{"formula": "amorphous Si₃N₄ surface with 4.3 NH₂ nm⁻² and 4.3 NH nm⁻²", "case": "tetrakis(dimethylamido)hafnium adsorbed on a full inhibitor layer of pinacolborane (bound by HBpin + H* → BC6H12O2* + H2; 1.7 per nm²), A = 1.16 nm² per cell", "xc": "transition-state theory on HSE06-D3(BJ)//r2SCAN+rVV10", "remark": "not checked against measurements; one patch of a glass that a learned potential made; the slab has a lower form; with estimated vibrations", "Arrhenius activation energy of molecular desorption (250 °C) [eV]": 0.78, "log10 of the rate constant of molecular desorption in s⁻¹ (150 °C)": 9.8, "log10 of the rate constant of molecular desorption in s⁻¹ (250 °C)": 11.6, "log10 of the rate constant of molecular desorption in s⁻¹ (350 °C)": 12.8}
{"formula": "disordered RuO2 layer on Ru(0001), with 3.8 OH per nm² (a model of ruthenium's native oxide), carrying the product of O-H* + MoO2Br2 → O-MoO2Br* + HBr", "case": "H2 adsorbed, A = 1.57 nm² per cell", "xc": "transition-state theory on rev-vdW-DF2//r2SCAN+rVV10", "remark": "not checked against measurements; its electronic state is in doubt; one patch of a glass that a learned potential made", "Arrhenius activation energy of molecular desorption (250 °C) [eV]": 0.00, "log10 of the rate constant of molecular desorption in s⁻¹ (150 °C)": 12.7, "log10 of the rate constant of molecular desorption in s⁻¹ (250 °C)": 12.7, "log10 of the rate constant of molecular desorption in s⁻¹ (350 °C)": 12.7, "log10 of the rate constant of molecular desorption in s⁻¹ (450 °C)": 12.7}
{"formula": "a-HfO₂ with a surface OH coverage of 6.7 per nm²", "case": "trimethylgallium adsorbed on a full inhibitor layer of (dimethylamino)trimethylsilane (bound by SiMe3(NMe2) + H* → SiC3H9* + C2H7N; 2.5 per nm²), less one molecule per cell,, A = 1.19 nm² per cell", "xc": "transition-state theory on rev-vdW-DF2//r2SCAN+rVV10", "remark": "not checked against measurements; one patch of a glass that a learned potential made; with estimated vibrations", "Arrhenius activation energy of molecular desorption (250 °C) [eV]": 0.81, "log10 of the rate constant of molecular desorption in s⁻¹ (150 °C)": 10.0, "log10 of the rate constant of molecular desorption in s⁻¹ (250 °C)": 11.8, "log10 of the rate constant of molecular desorption in s⁻¹ (350 °C)": 13.1}
{"formula": "hydroxylated hexagonal La2O3(0001), with 10.0 OH per nm²", "case": "HfCl4 adsorbed on a full inhibitor layer of aniline (bound by aniline + OH* → C6H6N* + H2O; 3.3 per nm²), 1.20 nm² cell", "xc": "transition-state theory on ωB97M-V//r2SCAN+rVV10", "remark": "not checked against measurements; the slab has a lower form; the surface has many forms, and lower ones may exist; with estimated vibrations", "Arrhenius activation energy of molecular desorption (250 °C) [eV]": 0.91, "log10 of the rate constant of molecular desorption in s⁻¹ (150 °C)": 8.4, "log10 of the rate constant of molecular desorption in s⁻¹ (250 °C)": 10.5, "log10 of the rate constant of molecular desorption in s⁻¹ (350 °C)": 11.9}
{"formula": "bare Ru(0001)", "case": "tetrakis(dimethylamido)hafnium adsorbed on a full inhibitor layer of p-toluidine (bound by toluidine → C7H8N* + ½ H2; 1.9 per nm²), less one molecule per cell,, 1.57 nm² cell", "xc": "transition-state theory on r2SCAN+rVV10", "remark": "not checked against measurements; with estimated vibrations", "Arrhenius activation energy of molecular desorption (250 °C) [eV]": 2.50, "log10 of the prefactor of molecular desorption in s⁻¹ (250 °C)": 23.6, "log10 of the rate constant of molecular desorption in s⁻¹ (150 °C)": -6.2, "log10 of the rate constant of molecular desorption in s⁻¹ (250 °C)": -0.5, "log10 of the rate constant of molecular desorption in s⁻¹ (350 °C)": 3.4}
{"formula": "bare Cu(111) slab", "case": "H2O adsorbed on a full inhibitor layer of butyl(dimethylamino)dimethylsilane (bound by SiMe2(nBu)(NMe2) → SiC8H20N* + ½ H2; 1.3 per nm²), A = 1.48 nm² per cell", "xc": "transition-state theory on r2SCAN+rVV10", "remark": "this method missed its lab check on layers' densities and losses", "Arrhenius activation energy of molecular desorption (250 °C) [eV]": 0.35, "log10 of the prefactor of molecular desorption in s⁻¹ (250 °C)": 13.7, "log10 of the rate constant of molecular desorption in s⁻¹ (150 °C)": 9.6, "log10 of the rate constant of molecular desorption in s⁻¹ (250 °C)": 10.4, "log10 of the rate constant of molecular desorption in s⁻¹ (350 °C)": 10.9, "log10 of the rate constant of molecular desorption in s⁻¹ (450 °C)": 11.3}
{"formula": "bare W(110) slab", "case": "HfCl4 adsorbed on a full inhibitor layer of acetone (bound by acetone → C3H5O* + ½ H2; 4.7 per nm²), less one molecule per cell,, A = 1.48 nm² per cell", "xc": "transition-state theory on r2SCAN+rVV10", "remark": "not checked against measurements; with estimated vibrations", "Arrhenius activation energy of molecular desorption (250 °C) [eV]": 0.56, "log10 of the prefactor of molecular desorption in s⁻¹ (250 °C)": 16.5, "log10 of the rate constant of molecular desorption in s⁻¹ (150 °C)": 9.7, "log10 of the rate constant of molecular desorption in s⁻¹ (250 °C)": 11.0, "log10 of the rate constant of molecular desorption in s⁻¹ (350 °C)": 11.9}
{"formula": "hydroxylated m-ZrO₂(-111) with 4.5 bridging OH/nm²", "case": "tricarbonyl(trimethylenemethane)ruthenium adsorbed on a full inhibitor layer of ethanol (bound by EtOH + OH* → C2H5O* + H2O; 4.5 per nm²), A = 1.33 nm² per cell", "xc": "transition-state theory on r2SCAN+rVV10", "remark": "not checked against measurements; with estimated vibrations", "Arrhenius activation energy of molecular desorption (250 °C) [eV]": 0.49, "log10 of the prefactor of molecular desorption in s⁻¹ (250 °C)": 17.8, "log10 of the rate constant of molecular desorption in s⁻¹ (150 °C)": 11.9, "log10 of the rate constant of molecular desorption in s⁻¹ (250 °C)": 13.0}